Calculated properties

According to r²SCAN, Hf3Ta3Sn2 in R32 (remark: doubtful) has an energy relative to the composition-weighted average of Hf3Sn and Ta3Sn in their Pm-3n forms of 50.85 meV atom⁻¹.